Relaxed structures from a DFT study of Be on Si's site next to Ga on Si's site in SiC (P63mc)

They can include metastable forms and reference structures, such as a clean host or a free molecule. Learned potentials proposed many of the starting structures, and made any amorphous part.

A periodic cell (BeC200GaSi198, net moment 1 μB), relaxed in HSE06:
400
Lattice="15.3638 0 0 -7.6819 13.3055 0 0 0 20.1123" pbc="T T T"
Si 9.216 0 -0.002
Si 7.677 2.665 -0.002
Si 10.751 2.661 -0.001
Si 13.822 2.659 -0.002
Si -3.074 5.321 -0.002
Si 9.215 5.323 -0.001
Si -4.609 7.985 -0.001
Si -3.073 10.648 -0.001
Si 3.073 10.639 -0.001
Si 4.606 13.303 -0.001
C 4.573 2.63 1.845
C 3.093 5.117 1.801
C 1.455 7.996 1.838
C 4.703 8.03 1.843
C 3.069 0.002 1.883
C 6.132 0.019 1.883
C 9.217 0.001 1.886
C 1.51 2.632 1.877
C 7.681 2.666 1.886
C 10.75 2.659 1.886
C 13.817 2.656 1.885
C -3.073 5.322 1.885
C -0.001 5.315 1.883
C 9.225 5.326 1.886
C 6.233 5.377 1.852
C -4.606 7.985 1.886
C -1.551 7.981 1.884
C 7.71 7.988 1.882
C -6.141 10.647 1.883
C -3.073 10.65 1.885
C -0.009 10.649 1.882
C 3.075 10.638 1.886
C 6.155 10.657 1.884
C 4.605 13.303 1.886
C 7.676 13.301 1.884
Si -0.019 1.763 2.517
Si 3.05 1.79 2.526
Si 6.142 1.819 2.534
Si 9.217 1.773 2.518
Si 12.284 1.77 2.516
Si -1.538 4.427 2.517
Si 1.536 4.4 2.52
Si 7.683 4.428 2.534
Si 10.757 4.429 2.52
Si -3.076 7.095 2.517
Si -0.01 7.092 2.514
Si 6.15 7.123 2.529
Si 9.227 7.097 2.519
Si 1.543 9.748 2.517
Si -4.607 9.759 2.516
Si -1.539 9.755 2.516
Si 4.626 9.759 2.512
Si 7.683 9.765 2.518
Si -6.153 12.422 2.518
Si -3.077 12.426 2.518
Si 0.002 12.43 2.521
Si 3.071 12.412 2.516
Si 6.143 12.419 2.516
Ga 3.126 7.092 2.551
Be 4.544 4.531 2.671
C -0.003 1.772 4.408
C 3.072 1.78 4.409
C 6.145 1.781 4.411
C 9.217 1.774 4.408
C 12.289 1.772 4.407
C -1.536 4.433 4.407
C 1.541 4.432 4.407
C 4.624 4.444 4.421
C 7.687 4.436 4.415
C 10.756 4.434 4.409
C -3.072 7.096 4.408
C 0.002 7.094 4.406
C 6.151 7.104 4.414
C 9.222 7.098 4.41
C 1.538 9.749 4.407
C -4.608 9.759 4.407
C -1.536 9.757 4.406
C 4.612 9.753 4.407
C 7.685 9.76 4.408
C -6.145 12.421 4.407
C -3.074 12.422 4.407
C -0.001 12.419 4.407
C 3.071 12.415 4.407
C 6.145 12.418 4.407
C 3.082 7.089 4.517
Si 3.073 0.006 5.03
Si 6.143 0.004 5.029
Si 9.219 -0.001 5.03
Si 15.362 -0.001 5.031
Si 1.536 2.663 5.033
Si 4.609 2.689 5.023
Si 7.682 2.665 5.036
Si 10.754 2.66 5.03
Si 13.826 2.66 5.03
Si -3.071 5.322 5.03
Si 0.005 5.321 5.027
Si 3.089 5.315 5.044
Si 6.136 5.321 5.028
Si 9.221 5.325 5.033
Si -4.607 7.984 5.03
Si -1.533 7.981 5.029
Si 1.542 7.971 5.046
Si 7.684 7.985 5.033
Si -6.144 10.646 5.03
Si -3.072 10.646 5.029
Si 0.002 10.64 5.027
Si 3.075 10.638 5.027
Si 6.145 10.642 5.03
Si 4.608 13.303 5.029
Si 4.611 7.979 5.054
C 0 0 6.915
C 3.073 0.001 6.915
C 6.146 0.001 6.913
C 9.218 -0.001 6.915
C 12.291 -0.001 6.915
C -1.537 2.66 6.915
C 1.536 2.659 6.917
C 4.61 2.658 6.917
C 7.683 2.662 6.918
C 10.755 2.661 6.915
C -3.071 5.322 6.915
C 0.001 5.321 6.914
C 3.072 5.311 6.936
C 6.153 5.327 6.921
C 9.221 5.324 6.917
C -4.607 7.985 6.915
C -1.536 7.984 6.915
C 1.53 7.986 6.931
C 4.62 7.988 6.937
C 7.687 7.986 6.919
C -6.144 10.646 6.915
C -3.071 10.645 6.914
C 0.001 10.644 6.914
C 3.073 10.642 6.915
C 6.148 10.645 6.917
Si 1.536 0.887 7.544
Si 4.61 0.889 7.543
Si 7.682 0.888 7.544
Si 10.755 0.886 7.543
Si 13.827 0.886 7.543
Si 0 3.548 7.544
Si 9.219 3.549 7.545
Si 12.291 3.548 7.543
Si 6.144 3.551 7.543
Si -1.534 6.209 7.543
Si 1.538 6.207 7.549
Si 4.611 6.207 7.549
Si 7.684 6.211 7.547
Si 10.757 6.21 7.544
Si -3.071 8.871 7.543
Si -0.001 8.871 7.55
Si 3.074 8.868 7.549
Si 9.221 8.872 7.545
Si -4.608 11.533 7.543
Si -1.535 11.532 7.542
Si 1.538 11.53 7.543
Si 4.61 11.53 7.543
Si 7.683 11.532 7.544
Si 3.075 3.544 7.552
Si 6.151 8.872 7.553
C 1.536 0.886 9.435
C 4.61 0.886 9.435
C 7.682 0.887 9.435
C 10.755 0.887 9.435
C 13.827 0.887 9.435
C 0 3.548 9.435
C 3.073 3.544 9.442
C 6.146 3.548 9.436
C 9.219 3.549 9.436
C 12.291 3.548 9.435
C -1.536 6.21 9.435
C 1.535 6.209 9.44
C 4.61 6.209 9.441
C 7.685 6.211 9.439
C 10.756 6.21 9.435
C -3.072 8.871 9.435
C -0.002 8.872 9.44
C 3.073 8.871 9.44
C 6.15 8.872 9.443
C 9.221 8.872 9.436
C -4.608 11.532 9.434
C -1.536 11.532 9.434
C 1.537 11.531 9.435
C 4.61 11.531 9.435
C 7.683 11.532 9.435
Si 0 0 10.055
Si 3.073 0 10.055
Si 6.146 0 10.055
Si 9.218 0 10.055
Si 12.291 0 10.055
Si -1.537 2.661 10.055
Si 1.536 2.66 10.057
Si 4.61 2.66 10.057
Si 7.682 2.662 10.055
Si 10.755 2.661 10.055
Si -3.072 5.323 10.055
Si 0 5.322 10.057
Si 3.073 5.321 10.056
Si 6.147 5.323 10.056
Si 9.219 5.323 10.056
Si -4.608 7.984 10.056
Si -1.537 7.984 10.057
Si 1.536 7.984 10.057
Si 4.611 7.984 10.057
Si 7.685 7.984 10.059
Si -6.144 10.645 10.055
Si -3.072 10.645 10.055
Si 0 10.645 10.057
Si 3.073 10.644 10.057
Si 6.147 10.645 10.058
C -0.001 0 11.941
C 3.072 0 11.941
C 6.146 0 11.941
C 9.218 0 11.941
C 12.29 0 11.941
C 1.535 2.66 11.942
C 4.61 2.661 11.942
C 7.682 2.661 11.941
C 10.754 2.661 11.941
C 13.826 2.661 11.941
C -3.073 5.322 11.941
C -0.001 5.322 11.942
C 3.072 5.322 11.942
C 6.147 5.322 11.942
C 9.219 5.322 11.942
C -4.609 7.984 11.941
C -1.537 7.983 11.942
C 1.536 7.984 11.943
C 4.61 7.984 11.943
C 7.683 7.984 11.944
C -6.145 10.645 11.941
C -3.073 10.645 11.941
C 0 10.646 11.942
C 3.072 10.645 11.942
C 6.146 10.646 11.943
Si -0.002 1.774 12.568
Si 3.072 1.774 12.567
Si 6.146 1.774 12.568
Si 9.218 1.774 12.569
Si 12.29 1.774 12.569
Si -1.537 4.435 12.569
Si 1.535 4.435 12.568
Si 4.609 4.436 12.567
Si 7.682 4.435 12.569
Si 10.755 4.435 12.57
Si -3.073 7.096 12.569
Si 0 7.096 12.569
Si 3.073 7.097 12.568
Si 6.146 7.097 12.569
Si 9.219 7.096 12.57
Si -4.609 9.758 12.569
Si -1.537 9.758 12.569
Si 1.536 9.758 12.57
Si 4.609 9.758 12.57
Si 7.682 9.758 12.57
Si -6.146 12.419 12.568
Si -3.073 12.419 12.569
Si 0 12.419 12.569
Si 3.072 12.419 12.57
Si 6.145 12.419 12.569
C -0.004 1.773 14.458
C 3.071 1.774 14.459
C 6.146 1.774 14.459
C 9.218 1.774 14.462
C 12.289 1.774 14.462
C -1.538 4.434 14.461
C 1.535 4.435 14.459
C 4.609 4.436 14.458
C 7.682 4.435 14.461
C 10.754 4.435 14.462
C -3.074 7.096 14.461
C -0.001 7.096 14.461
C 3.072 7.098 14.459
C 6.146 7.097 14.46
C 9.219 7.096 14.461
C -4.609 9.758 14.461
C -1.537 9.758 14.461
C 1.535 9.759 14.461
C 4.608 9.759 14.461
C 7.682 9.759 14.461
C -6.147 12.419 14.46
C -3.073 12.419 14.461
C -0.001 12.42 14.461
C 3.071 12.419 14.462
C 6.144 12.42 14.46
Si 3.071 0 15.079
Si 6.145 0.001 15.08
Si 9.217 0 15.083
Si 12.289 0 15.082
Si 15.362 0 15.08
Si 1.532 2.66 15.074
Si 4.609 2.661 15.074
Si 7.682 2.661 15.081
Si 10.753 2.661 15.083
Si 13.825 2.661 15.081
Si -3.074 5.322 15.082
Si -0.002 5.322 15.079
Si 3.072 5.323 15.076
Si 6.145 5.323 15.078
Si 9.218 5.322 15.081
Si -4.609 7.983 15.081
Si -1.538 7.983 15.08
Si 1.536 7.984 15.08
Si 4.609 7.985 15.08
Si 7.683 7.984 15.078
Si -6.146 10.645 15.081
Si -3.073 10.645 15.081
Si -0.001 10.646 15.08
Si 3.072 10.645 15.082
Si 6.145 10.646 15.08
C 3.071 0 16.965
C 6.145 0.002 16.967
C 9.217 0.001 16.97
C 12.289 0 16.969
C 15.361 0 16.966
C 1.529 2.658 16.957
C 4.609 2.661 16.959
C 7.681 2.662 16.968
C 10.752 2.661 16.97
C 13.824 2.66 16.968
C -0.003 5.321 16.964
C 3.071 5.322 16.96
C 6.145 5.323 16.964
C 9.218 5.322 16.968
C 12.289 5.322 16.969
C -4.609 7.984 16.968
C -1.54 7.983 16.965
C 1.535 7.984 16.965
C 4.61 7.985 16.964
C 7.684 7.984 16.963
C -6.146 10.645 16.967
C -3.073 10.646 16.968
C -0.002 10.647 16.966
C 3.072 10.644 16.968
C 6.145 10.647 16.964
Si 1.533 0.886 17.591
Si 4.607 0.889 17.589
Si 7.681 0.889 17.597
Si 10.753 0.887 17.598
Si 13.825 0.886 17.597
Si -0.004 3.547 17.592
Si 3.066 3.543 17.572
Si 6.144 3.55 17.591
Si 9.217 3.549 17.597
Si 12.288 3.548 17.597
Si -1.538 6.21 17.595
Si 1.533 6.208 17.588
Si 4.608 6.212 17.59
Si 7.681 6.211 17.591
Si 10.754 6.21 17.597
Si -3.074 8.871 17.596
Si -0.005 8.872 17.589
Si 3.073 8.87 17.597
Si 6.149 8.874 17.589
Si 9.219 8.871 17.595
Si -4.61 11.532 17.595
Si -1.538 11.533 17.595
Si 1.536 11.531 17.597
Si 4.608 11.531 17.597
Si 7.681 11.532 17.595
C 1.532 0.883 19.484
C 4.606 0.889 19.483
C 7.68 0.891 19.49
C 10.752 0.887 19.49
C 13.824 0.885 19.489
C -0.005 3.545 19.486
C 3.061 3.53 19.452
C 9.215 3.549 19.49
C 12.287 3.548 19.49
C 6.141 3.551 19.483
C -1.537 6.209 19.489
C 1.533 6.205 19.478
C 4.606 6.212 19.478
C 7.684 6.213 19.484
C 10.754 6.21 19.49
C -3.074 8.873 19.489
C -0.009 8.875 19.474
C 3.074 8.867 19.488
C 6.156 8.876 19.471
C 9.222 8.872 19.487
C -4.609 11.534 19.489
C -1.538 11.537 19.489
C 1.536 11.532 19.49
C 4.609 11.53 19.49
C 7.683 11.533 19.486
Si 3.07 0.005 20.108
Si 6.143 0.01 20.108
Si 1.528 2.655 20.102
Si 4.596 2.681 20.094
Si 0.001 5.319 20.108
Si 3.077 5.304 20.078
Si 6.132 5.322 20.103
Si -1.537 7.984 20.11
Si 1.53 7.982 20.098
Si 4.625 7.99 20.106
Si 7.683 7.986 20.107
Si -6.146 10.647 20.109
Si 0 10.645 20.106
Si 6.148 10.644 20.108
Si 7.678 13.303 20.109

A periodic cell (BeC200GaSi198, charge -1), relaxed in HSE06:
400
Lattice="15.3638 0 0 -7.6819 13.3055 0 0 0 20.1123" pbc="T T T"
Si 9.217 0 0
Si 7.675 2.668 0.002
Si 10.75 2.662 0.001
Si 13.823 2.659 0
Si -3.073 5.323 0.001
Si 0.003 5.32 0.002
Si 6.138 5.327 0.04
Si 9.214 5.327 0.005
Si -4.607 7.985 0
Si -1.535 7.984 0
Si 4.626 7.983 0.002
Si 7.686 7.983 0.001
Si -6.144 10.645 -0.002
Si -3.071 10.647 -0.001
Si 3.074 10.636 0.002
Si 6.149 10.64 -0.001
Si 4.607 13.302 0.001
Si 7.679 13.302 -0.001
C 4.57 2.568 1.828
C 3.069 5.122 1.815
C 1.462 7.994 1.844
C 4.712 8.023 1.846
C 3.067 0 1.884
C 6.136 0.017 1.884
C 9.217 0.002 1.886
C 1.504 2.632 1.88
C 7.681 2.674 1.886
C 10.75 2.661 1.886
C 13.815 2.656 1.886
C -3.073 5.321 1.886
C -0.006 5.313 1.886
C 6.159 5.335 1.889
C 9.226 5.323 1.888
C -4.602 7.987 1.885
C -1.548 7.982 1.885
C 7.713 7.993 1.885
C -6.14 10.649 1.884
C -0.005 10.65 1.883
C 3.077 10.635 1.887
C -3.071 10.651 1.885
C 6.157 10.656 1.884
C 4.605 13.302 1.886
C 7.675 13.3 1.885
Si -0.02 1.762 2.516
Si 3.038 1.785 2.527
Si 6.15 1.816 2.53
Si 9.212 1.78 2.515
Si 12.282 1.771 2.515
Si -1.54 4.431 2.516
Si 1.532 4.404 2.518
Si 10.751 4.437 2.514
Si 7.657 4.462 2.513
Si -3.075 7.096 2.514
Si -0.006 7.092 2.511
Ga 3.132 7.08 2.548
Si 6.17 7.09 2.505
Si 9.227 7.098 2.512
Si 1.541 9.741 2.513
Si 4.63 9.747 2.508
Si -4.606 9.76 2.513
Si -1.537 9.756 2.513
Si 7.687 9.758 2.513
Si -6.152 12.419 2.516
Si -3.077 12.427 2.516
Si 0 12.427 2.517
Si 3.07 12.41 2.514
Si 6.143 12.416 2.514
Be 4.658 4.668 2.631
C -0.006 1.771 4.408
C 3.068 1.779 4.409
C 6.142 1.783 4.409
C 9.215 1.775 4.407
C 12.287 1.772 4.407
C -1.538 4.433 4.408
C 1.534 4.432 4.41
C 4.612 4.447 4.42
C 7.684 4.44 4.409
C 10.755 4.435 4.408
C -3.072 7.096 4.407
C 0.001 7.094 4.407
C 6.152 7.101 4.408
C 9.223 7.099 4.407
C 1.537 9.749 4.407
C -4.607 9.76 4.406
C -1.537 9.758 4.406
C 4.612 9.752 4.407
C 7.685 9.76 4.407
C -6.146 12.421 4.407
C -3.074 12.423 4.406
C -0.002 12.42 4.407
C 3.07 12.415 4.407
C 6.143 12.417 4.407
C 3.079 7.087 4.522
Si 3.072 0.007 5.027
Si 6.143 0.009 5.025
Si 9.217 0.001 5.026
Si 15.361 -0.001 5.028
Si 1.533 2.665 5.03
Si 4.604 2.703 5.011
Si 7.679 2.672 5.026
Si 10.752 2.662 5.026
Si 13.824 2.66 5.027
Si -3.073 5.322 5.026
Si 0.005 5.321 5.025
Si 3.093 5.309 5.039
Si 6.126 5.316 5.016
Si 9.214 5.324 5.025
Si -4.608 7.984 5.026
Si -1.532 7.981 5.026
Si 1.546 7.97 5.043
Si 4.613 7.972 5.045
Si 7.679 7.981 5.025
Si -6.146 10.645 5.026
Si -3.072 10.647 5.026
Si 0.003 10.641 5.024
Si 3.075 10.635 5.023
Si 6.144 10.639 5.026
Si 4.606 13.302 5.026
C 3.072 0.001 6.914
C 6.145 0.002 6.912
C 9.218 0 6.914
C 12.29 -0.001 6.914
C 15.363 -0.001 6.915
C 1.534 2.659 6.918
C 4.607 2.658 6.914
C 7.681 2.663 6.915
C 10.753 2.661 6.914
C 13.825 2.66 6.915
C -3.073 5.323 6.915
C -0.001 5.322 6.916
C 3.067 5.312 6.938
C 6.151 5.327 6.92
C 9.22 5.324 6.915
C -4.607 7.985 6.914
C -1.537 7.984 6.915
C 1.528 7.987 6.933
C 4.62 7.988 6.935
C 7.686 7.986 6.917
C -6.144 10.646 6.914
C -3.072 10.646 6.913
C 0 10.645 6.913
C 3.073 10.642 6.914
C 6.147 10.644 6.916
Si 1.535 0.888 7.542
Si 4.609 0.893 7.539
Si 7.681 0.89 7.539
Si 10.754 0.887 7.54
Si 13.826 0.886 7.541
Si 0 3.549 7.542
Si 3.074 3.546 7.548
Si 12.29 3.549 7.541
Si 6.141 3.553 7.538
Si 9.216 3.551 7.54
Si -1.535 6.209 7.541
Si 1.538 6.207 7.547
Si 4.609 6.205 7.544
Si 7.68 6.21 7.542
Si 10.754 6.21 7.541
Si -3.072 8.871 7.541
Si -0.001 8.871 7.548
Si 3.075 8.866 7.545
Si 6.15 8.87 7.55
Si 9.219 8.871 7.541
Si -4.609 11.533 7.54
Si -1.535 11.534 7.539
Si 1.537 11.53 7.54
Si 4.609 11.529 7.54
Si 7.682 11.531 7.541
C 1.536 0.886 9.435
C 4.609 0.886 9.434
C 7.682 0.887 9.433
C 10.754 0.887 9.434
C 13.827 0.887 9.434
C -0.001 3.548 9.436
C 3.072 3.543 9.442
C 6.145 3.548 9.435
C 9.218 3.549 9.434
C 12.29 3.549 9.434
C -1.537 6.21 9.435
C 1.534 6.209 9.442
C 4.609 6.209 9.44
C 7.684 6.211 9.438
C 10.755 6.21 9.434
C -3.073 8.871 9.434
C -0.003 8.873 9.44
C 3.073 8.871 9.439
C 6.15 8.872 9.442
C 9.22 8.871 9.435
C -4.609 11.532 9.434
C -1.536 11.532 9.433
C 1.536 11.531 9.434
C 4.609 11.531 9.435
C 7.682 11.532 9.435
Si 0 0 10.054
Si 3.073 0 10.053
Si 6.145 0.001 10.053
Si 9.218 0 10.053
Si 12.29 -0.001 10.054
Si -1.537 2.661 10.054
Si 1.536 2.66 10.056
Si 4.609 2.66 10.055
Si 7.681 2.662 10.053
Si 10.754 2.662 10.054
Si -3.073 5.323 10.054
Si -0.001 5.323 10.056
Si 3.072 5.321 10.055
Si 6.146 5.323 10.054
Si 9.218 5.323 10.054
Si -4.609 7.984 10.054
Si -1.537 7.984 10.056
Si 1.535 7.984 10.056
Si 4.61 7.983 10.055
Si 7.684 7.984 10.057
Si -6.145 10.645 10.054
Si -3.072 10.645 10.053
Si -0.001 10.646 10.055
Si 3.073 10.644 10.055
Si 6.146 10.644 10.056
C -0.001 0 11.94
C 3.072 0 11.94
C 6.146 0 11.94
C 9.218 0 11.941
C 12.29 0 11.941
C 1.534 2.66 11.942
C 4.61 2.661 11.942
C 7.682 2.661 11.94
C 10.754 2.661 11.941
C 13.826 2.661 11.94
C -3.073 5.322 11.941
C -0.002 5.322 11.943
C 3.072 5.322 11.942
C 6.147 5.322 11.942
C 9.219 5.322 11.941
C -4.609 7.984 11.941
C -1.537 7.983 11.942
C 1.536 7.984 11.943
C 4.61 7.984 11.942
C 7.683 7.984 11.943
C -6.145 10.645 11.941
C -3.073 10.645 11.94
C 0 10.646 11.942
C 3.073 10.645 11.942
C 6.145 10.646 11.943
Si -0.002 1.774 12.568
Si 3.073 1.774 12.568
Si 6.146 1.774 12.568
Si 9.218 1.774 12.569
Si 12.29 1.774 12.569
Si -1.537 4.435 12.57
Si 1.536 4.435 12.569
Si 4.61 4.436 12.568
Si 7.682 4.436 12.57
Si 10.754 4.435 12.57
Si -3.073 7.096 12.57
Si 0 7.096 12.57
Si 3.073 7.097 12.569
Si 6.146 7.096 12.57
Si 9.219 7.096 12.57
Si -4.609 9.758 12.569
Si -1.536 9.758 12.569
Si 1.536 9.758 12.57
Si 4.609 9.757 12.57
Si 7.682 9.758 12.57
Si -6.146 12.419 12.568
Si -3.073 12.419 12.568
Si 0 12.419 12.569
Si 3.072 12.419 12.57
Si 6.145 12.419 12.569
C -0.003 1.773 14.458
C 3.072 1.774 14.459
C 6.147 1.774 14.459
C 9.218 1.774 14.461
C 12.289 1.774 14.461
C -1.538 4.434 14.461
C 1.536 4.435 14.459
C 4.61 4.436 14.459
C 7.683 4.435 14.461
C 10.755 4.435 14.462
C -3.073 7.096 14.461
C 0 7.096 14.461
C 3.073 7.097 14.46
C 6.146 7.097 14.46
C 9.22 7.096 14.46
C -4.609 9.758 14.461
C -1.536 9.758 14.461
C 1.536 9.758 14.461
C 4.609 9.758 14.461
C 7.682 9.758 14.46
C -6.147 12.419 14.46
C -3.073 12.419 14.46
C 0 12.419 14.46
C 3.072 12.418 14.462
C 6.144 12.419 14.46
Si 3.072 0.001 15.08
Si 6.146 0.001 15.081
Si 9.218 0 15.084
Si 12.29 0 15.084
Si 15.362 0 15.082
Si 1.533 2.66 15.077
Si 4.611 2.662 15.078
Si 7.682 2.662 15.083
Si 10.754 2.661 15.084
Si 13.826 2.66 15.083
Si -3.073 5.322 15.084
Si -0.001 5.322 15.082
Si 3.073 5.323 15.08
Si 6.146 5.323 15.083
Si 9.218 5.322 15.084
Si -4.609 7.983 15.083
Si -1.537 7.982 15.082
Si 1.537 7.983 15.083
Si 4.61 7.983 15.084
Si 7.683 7.983 15.082
Si -6.146 10.645 15.082
Si -3.073 10.645 15.082
Si 0 10.645 15.082
Si 3.073 10.644 15.084
Si 6.145 10.645 15.082
C 3.071 0 16.964
C 6.146 0.001 16.966
C 9.217 0 16.969
C 12.29 -0.001 16.969
C 15.362 -0.001 16.966
C 1.53 2.657 16.958
C 4.611 2.661 16.96
C 7.681 2.662 16.968
C 10.753 2.661 16.97
C 13.825 2.66 16.968
C -3.073 5.322 16.969
C -0.002 5.321 16.966
C 3.073 5.322 16.962
C 6.147 5.324 16.965
C 9.219 5.323 16.968
C -4.608 7.984 16.967
C -1.538 7.982 16.965
C 1.536 7.983 16.966
C 4.611 7.983 16.966
C 7.686 7.983 16.963
C -6.145 10.645 16.967
C -3.072 10.645 16.968
C 0 10.646 16.966
C 3.073 10.643 16.969
C 6.146 10.646 16.964
Si 1.534 0.886 17.594
Si 4.608 0.888 17.589
Si 7.682 0.89 17.599
Si 10.754 0.887 17.6
Si 13.826 0.886 17.598
Si -0.002 3.547 17.596
Si 3.068 3.543 17.577
Si 12.289 3.548 17.599
Si 6.146 3.554 17.599
Si 9.217 3.55 17.601
Si -1.536 6.209 17.599
Si 1.536 6.207 17.595
Si 4.612 6.209 17.602
Si 7.682 6.21 17.603
Si 10.754 6.21 17.6
Si -3.072 8.871 17.598
Si -0.002 8.871 17.593
Si 3.075 8.868 17.602
Si 6.151 8.871 17.594
Si 9.219 8.87 17.598
Si -4.609 11.532 17.597
Si -1.536 11.533 17.597
Si 1.537 11.531 17.6
Si 4.609 11.529 17.599
Si 7.682 11.531 17.597
C 1.532 0.883 19.485
C 4.607 0.885 19.48
C 7.681 0.891 19.49
C 10.753 0.887 19.491
C 13.825 0.885 19.49
C -0.005 3.545 19.487
C 3.061 3.529 19.452
C 12.288 3.548 19.49
C 6.143 3.555 19.487
C 9.215 3.55 19.491
C -1.536 6.209 19.49
C 1.535 6.203 19.481
C 4.609 6.207 19.486
C 7.681 6.21 19.486
C 10.756 6.211 19.49
C -3.071 8.873 19.488
C -0.006 8.873 19.476
C 3.076 8.866 19.49
C 6.158 8.874 19.472
C 9.224 8.873 19.486
C -4.608 11.534 19.488
C -1.536 11.536 19.489
C 1.538 11.531 19.491
C 4.61 11.529 19.49
C 7.683 11.532 19.487
Si 3.071 0.004 20.11
Si 6.144 0.008 20.109
Si 1.53 2.655 20.106
Si 4.6 2.68 20.083
Si 3.08 5.297 20.094
Si 1.532 7.978 20.106
Si 0.001 10.643 20.109
